Calculated properties

We ran r²SCAN on the N_O defect in alpha-quartz GeO₂ (net magnetization 1 μB (q = +2), 2 μB (q = +1), metastable geometry for q = +1) (remark: it has rearranged away from the named sites; the same atoms are lower as another defect; a lower electronic state was found; such values missed their lab check) and found that its reorganization energy in charge state +2, from the optimized geometry of charge state +1 is 1.60 eV, its S (q = +2, from the q = +1 geometry) is 71, its effective phonon energy ħΩ in charge state +2, along the +2/+1 configuration coordinate is 19 meV, its reorganization energy in charge state +1, from the optimized geometry of charge state +2 is 1.74 eV, its S (q = +1, from the q = +2 geometry) is 96 and its effective phonon energy ħΩ in charge state +1, along the +2/+1 configuration coordinate is 16 meV.
We ran r²SCAN on Ag segregant at the O-terminated Ir(111)/SiO₂(0001) coincidence interface (SiO₂ as α-quartz) (1 solute per 0.83 nm², 13:4 surface unit cell match, twist angle 13.9°, SiO₂ strain -0.4% and -0.4%) (remark: not checked against measurements; an idealized interface, with no sites tried inside the SiO2; the partner has distorted; the fracture surfaces are metastable; the bare oxygen-rich face may have a lower form) and found that its solute segregation energy to the free Ir fracture surface relative to a substitutional site in bulk Ir (negative if bound) is -1.44 eV.
We ran r2SCAN-D4/SMD//B3LYP-D4 on Hf–N bond cleavage in Hf(OH)₃-NHHf(OH)₃ (a cluster model of the oxidized hafnium nitride surface) by F⁻ in aqueous solution (with 3 extra explicit water molecules and 1 M etchant, route where the new group first attaches to the metal) (remark: this method missed its lab check; the change with temperature is unreliable; the metal has fewer neighbors than in many solids, so may react far more easily than its film; the metal may hold too few waters; ωB97M-V's barriers on metals are below measured ones; forms with a further bridge, which can be much lower, were left out) and found that its base-10 logarithm of the per-bond Eyring rate in s⁻¹ at 80 °C and an etchant concentration of 1 mol L⁻¹ is 4.3.
We ran HSE06 on an O_N-S_N pair in GaN (net magnetization 1 μB (q = +1), 0 μB (q = 0)) (remark: one charge is never the lowest (negative U); the pair isn't bound at some charges; one vibration describes it poorly; from an extrapolated curve; such values missed their lab check) and found that its S (q = 0, from the q = +1 geometry) is 30.